Computed values

When Sc6TaO12 in R-3 is calculated with PBEsol, the elastic tensor component C33 is 305.6 GPa, the elastic tensor component C44 is 69.83 GPa, the isotropic Poisson ratio (VRH) is 0.322, the longitudinal wave speed cL in a polycrystal is 7.215 km s⁻¹, the vt (polycrystal) is 3.699 km s⁻¹ and the elastic-constant Debye temperature TD is 550.3 K. We ran PBEsol on trigonal CoNi2Si5W in P3m1 and found that its elastic tensor component C33 is 316.8 GPa, its elastic tensor component C44 is 86.06 GPa, its isotropic Poisson ratio (VRH) is 0.302, its longitudinal wave speed cL in a polycrystal is 6.533 km s⁻¹, its vt (polycrystal) is 3.479 km s⁻¹ and its elastic-constant Debye temperature TD is 488.7 K. When tetragonal CuSb2Sn in I-42d is calculated with PBEsol, the elastic tensor component C33 is 63.92 GPa, the elastic tensor component C44 is 11.09 GPa and the isotropic Poisson ratio (VRH) is 0.433. When tetragonal CoGaNbRh in I-4m2 is calculated with HISS, the elastic tensor component C33 is 383.0 GPa, the elastic tensor component C44 is 119.1 GPa and the isotropic Poisson ratio (VRH) is 0.300. When tetragonal CaLa2Mg5 in I4/mmm is calculated with PBEsol, the elastic tensor component C33 is 39.73 GPa, the elastic tensor component C44 is 31.28 GPa, the isotropic Poisson ratio (VRH) is 0.282, the longitudinal wave speed cL in a polycrystal is 4.053 km s⁻¹, the vt (polycrystal) is 2.233 km s⁻¹ and the elastic-constant Debye temperature TD is 244.8 K. We ran PBEsol on trigonal NbV5 in P-3m1 and found that its elastic tensor component C33 is 227.1 GPa, its elastic tensor component C44 is 57.57 GPa, its isotropic Poisson ratio (VRH) is 0.401, its longitudinal wave speed cL in a polycrystal is 5.928 km s⁻¹, its vt (polycrystal) is 2.416 km s⁻¹ and its elastic-constant Debye temperature TD is 339.9 K. When tetragonal CsFSrTe in P4/nmm is calculated with r²SCAN, the elastic tensor component C33 is 62.17 GPa, the elastic tensor component C44 is 1.96 GPa, the Γ-point frequency of the computational cell's topmost phonon branch is 243.7 1/cm, the isotropic Poisson ratio (VRH) is 0.389, the longitudinal wave speed cL in a polycrystal is 2.727 km s⁻¹ and the vt (polycrystal) is 1.164 km s⁻¹. We ran PBEsol on MgAl2GeN4 in I-42m and found that its elastic tensor component C33 is 233.4 GPa, its elastic tensor component C44 is 154.6 GPa, its isotropic Poisson ratio (VRH) is 0.268, its longitudinal wave speed cL in a polycrystal is 8.965 km s⁻¹, its vt (polycrystal) is 5.048 km s⁻¹ and its elastic-constant Debye temperature TD is 749.6 K. When Ca3CuIn3Si2 in P-62m is calculated with PBEsol, the elastic tensor component C33 is 114.2 GPa, the elastic tensor component C44 is 50.88 GPa, the isotropic Poisson ratio (VRH) is 0.213, the longitudinal wave speed cL in a polycrystal is 4.850 km s⁻¹, the vt (polycrystal) is 2.928 km s⁻¹ and the elastic-constant Debye temperature TD is 345.1 K. When trigonal Br6Li2Pd in P-31m is calculated with vdW-DF2, the elastic tensor component C33 is 21.24 GPa, the elastic tensor component C44 is 0.67 GPa and the isotropic Poisson ratio (VRH) is 0.362. When Ca4HfNb3N8 in R-3m is calculated with HSE06, the elastic tensor component C33 is 401.7 GPa, the elastic tensor component C44 is 140.6 GPa and the isotropic Poisson ratio (VRH) is 0.200. When tetragonal AgMgSr2 in P4/mmm is calculated with PBEsol, the elastic tensor component C33 is 31.50 GPa, the elastic tensor component C44 is 18.82 GPa, the isotropic Poisson ratio (VRH) is 0.270, the longitudinal wave speed cL in a polycrystal is 3.310 km s⁻¹, the vt (polycrystal) is 1.859 km s⁻¹ and the elastic-constant Debye temperature TD is 194.7 K. When tetragonal AlRh4 in I4/m is calculated with PBEsol, the elastic tensor component C33 is 357.6 GPa, the elastic tensor component C44 is 157.7 GPa and the isotropic Poisson ratio (VRH) is 0.299. We ran HSE06 on BaMg2AgIn in I4mm and found that its elastic tensor component C33 is 48.22 GPa, its elastic tensor component C44 is 20.13 GPa and its isotropic Poisson ratio (VRH) is 0.341. We ran PBEsol on trigonal AgRh2Sr6 in P-31m and found that its elastic tensor component C33 is 31.16 GPa, its elastic tensor component C44 is 10.73 GPa, its isotropic Poisson ratio (VRH) is 0.316, its longitudinal wave speed cL in a polycrystal is 2.929 km s⁻¹, its vt (polycrystal) is 1.518 km s⁻¹ and its elastic-constant Debye temperature TD is 151.7 K. When SrAuP in I-4m2 is calculated with PBEsol, the elastic tensor component C33 is 155.4 GPa, the elastic tensor component C44 is 30.05 GPa, the isotropic Poisson ratio (VRH) is 0.298, the longitudinal wave speed cL in a polycrystal is 3.963 km s⁻¹, the vt (polycrystal) is 2.124 km s⁻¹ and the elastic-constant Debye temperature TD is 249.8 K. We ran r²SCAN on tetragonal AuCa2Ga in P4/mmm and found that its elastic tensor component C33 is 59.15 GPa, its elastic tensor component C44 is 35.21 GPa, its isotropic Poisson ratio (VRH) is 0.282, its longitudinal wave speed cL in a polycrystal is 3.653 km s⁻¹, its vt (polycrystal) is 2.012 km s⁻¹ and its elastic-constant Debye temperature TD is 231.5 K. When tetragonal Ga3RhSc4 in P4/mmm is calculated with PBEsol, the elastic tensor component C33 is 117.3 GPa, the elastic tensor component C44 is 67.95 GPa and the isotropic Poisson ratio (VRH) is 0.322. We ran PBEsol on hexagonal AlC3Hf2Ta2 in P63/mmc and found that its elastic tensor component C33 is 383.1 GPa, its elastic tensor component C44 is 173.9 GPa and its isotropic Poisson ratio (VRH) is 0.203. When rhombohedral CrFrSe2 in R-3m is calculated with PBEsol, the elastic tensor component C33 is 91.41 GPa, the elastic tensor component C44 is 29.54 GPa, the maximum local spin moment is 3.016 μB, the isotropic Poisson ratio (VRH) is 0.252, the longitudinal wave speed cL in a polycrystal is 3.535 km s⁻¹ and the vt (polycrystal) is 2.035 km s⁻¹. When Hf2VC3 in I4/mmm is calculated with PBEsol, the elastic tensor component C33 is 580.8 GPa, the elastic tensor component C44 is 171.8 GPa, the isotropic Poisson ratio (VRH) is 0.204, the longitudinal wave speed cL in a polycrystal is 6.824 km s⁻¹, the vt (polycrystal) is 4.160 km s⁻¹ and the elastic-constant Debye temperature TD is 612.3 K. We ran HSEsol on hexagonal CaO3Ru in P6322 and found that its elastic tensor component C33 is 435.5 GPa, its elastic tensor component C44 is 59.71 GPa, its isotropic Poisson ratio (VRH) is 0.298, its longitudinal wave speed cL in a polycrystal is 6.510 km s⁻¹, its vt (polycrystal) is 3.491 km s⁻¹ and its elastic-constant Debye temperature TD is 495.0 K. Experiment gives CaO3Ru (orthorhombic distorted perovskite, Pnma) a Debye temperature of 370 K (ceramic, calorimetric, from T^3 term, 3-10 K, thermal-relaxation calorimetry). We ran HSE06 on rhombohedral Al3HfZn3 in R-3m and found that its elastic tensor component C33 is 150.2 GPa, its elastic tensor component C44 is 41.83 GPa, its Γ-point frequency of the computational cell's topmost phonon branch is 359.4 1/cm, its isotropic Poisson ratio (VRH) is 0.230, its longitudinal wave speed cL in a polycrystal is 5.142 km s⁻¹ and its vt (polycrystal) is 3.046 km s⁻¹. We ran PBEsol on tetragonal MoO3 in P4/nmm (remark: doubtful: two programs disagree under PBEsol) and found that its elastic tensor component C33 is 111.8 GPa, its isotropic Poisson ratio (VRH) is 0.238 and its longitudinal wave speed cL in a polycrystal is 7.231 km s⁻¹. We ran PBEsol on hexagonal Ga2Ir in P-62m and found that its elastic tensor component C33 is 202.7 GPa, its elastic tensor component C44 is 57.30 GPa, its isotropic Poisson ratio (VRH) is 0.355, its longitudinal wave speed cL in a polycrystal is 4.475 km s⁻¹, its vt (polycrystal) is 2.121 km s⁻¹ and its elastic-constant Debye temperature TD is 290.1 K. When La3RhAl3Sn2 in P-62m is calculated with PBEsol, the elastic tensor component C33 is 141.4 GPa, the elastic tensor component C44 is 69.54 GPa, the isotropic Poisson ratio (VRH) is 0.247, the longitudinal wave speed cL in a polycrystal is 4.575 km s⁻¹, the vt (polycrystal) is 2.652 km s⁻¹ and the elastic-constant Debye temperature TD is 304.3 K. We ran r²SCAN on hexagonal AlCo3Sc2 in P63/mmc and found that its elastic tensor component C33 is 235.8 GPa, its elastic tensor component C44 is 37.11 GPa, its isotropic Poisson ratio (VRH) is 0.326, its longitudinal wave speed cL in a polycrystal is 6.213 km s⁻¹, its vt (polycrystal) is 3.160 km s⁻¹ and its elastic-constant Debye temperature TD is 438.6 K. When tetragonal GeS4Sc5 in I4/m is calculated with PBEsol, the elastic tensor component C33 is 255.3 GPa, the elastic tensor component C44 is 42.67 GPa, the isotropic Poisson ratio (VRH) is 0.247, the longitudinal wave speed cL in a polycrystal is 6.804 km s⁻¹, the vt (polycrystal) is 3.946 km s⁻¹ and the elastic-constant Debye temperature TD is 500.3 K. We ran r²SCAN on hexagonal AlAs2Hf6 in P-62m and found that its elastic tensor component C33 is 187.7 GPa, its elastic tensor component C44 is 86.00 GPa, its isotropic Poisson ratio (VRH) is 0.266, its longitudinal wave speed cL in a polycrystal is 4.458 km s⁻¹, its vt (polycrystal) is 2.516 km s⁻¹ and its elastic-constant Debye temperature TD is 309.8 K. We ran PBEsol on hexagonal Pd7Pt2 in P-62m and found that its elastic tensor component C33 is 368.7 GPa, its elastic tensor component C44 is 26.79 GPa, its isotropic Poisson ratio (VRH) is 0.411, its longitudinal wave speed cL in a polycrystal is 4.389 km s⁻¹, its vt (polycrystal) is 1.709 km s⁻¹ and its elastic-constant Debye temperature TD is 234.8 K. When tetragonal Ni4S in P-421c is calculated with PBEsol, the elastic tensor component C33 is 292.4 GPa, the elastic tensor component C44 is 70.37 GPa, the isotropic Poisson ratio (VRH) is 0.344, the longitudinal wave speed cL in a polycrystal is 6.032 km s⁻¹, the vt (polycrystal) is 2.944 km s⁻¹ and the elastic-constant Debye temperature TD is 446.3 K. When tetragonal Ba3Ca2Sr in P4/mmm is calculated with PBEsol, the elastic tensor component C33 is 13.39 GPa, the elastic tensor component C44 is 11.83 GPa and the isotropic Poisson ratio (VRH) is 0.289.